First-principles data

When MnBe3 in Pm-3m is calculated with r2SCAN, the net spin moment is 0.00 μB per atom.
When CsBiMoSe5 in P21 is calculated with r2SCAN, the net spin moment is 0.00 μB per atom.
We ran r2SCAN on Na3Li2Fe3Zr2Ti2O15 in P321 and found that its net spin moment is 0.00 μB per atom.
We ran r2SCAN on RbBaLuSeO6 in F-43m and found that its net spin moment is 0.00 μB per atom.
We ran r2SCAN on CaCu3Ni2W2O12 in Pn-3 and found that its net spin moment is 0.00 μB per atom.
We ran r2SCAN on BaIr2Al2 in I4/mmm and found that its net spin moment is 0.00 μB per atom.
We ran r2SCAN+rVV10 on ordered Ge0.5Si0.5Se2 in Pmna and found that its net spin moment is 0.00 μB per atom.
We ran r2SCAN+rVV10 on SiAs4Te7 in P-3m1 and found that its net spin moment is 0.00 μB per atom.
When MgGa2TiO6 in Pna21 is calculated with r2SCAN+rVV10, the net spin moment is 0.00 μB per atom.
We ran r2SCAN on CoAlB4 in Pbam and found that its net spin moment is 0.00 μB per atom.
We ran r2SCAN on LaYCrO6 in P4/nmm and found that its net spin moment is 0.00 μB per atom.
When CaHf5Pd in P1 is calculated with r2SCAN, the net spin moment is 0.00 μB per atom.
We ran r2SCAN on HfZr2N4 in P63/mmc and found that its net spin moment is 0.00 μB per atom.
When alpha-trimagnesium diarsenide is calculated with r2SCANh, the net spin moment is 0.00 μB per atom.
We ran r2SCAN+rVV10 on Cu4SnTe4 in P-3m1 and found that its net spin moment is 0.00 μB per atom.
When MgCu2Ag in P3m1 is calculated with r2SCAN, the net spin moment is 0.00 μB per atom.